DFT results

Mn3Al2B2 (Cmmm) | r2SCAN | modulus of rigidity: 99 GPa | Young's modulus of elasticity: 232 GPa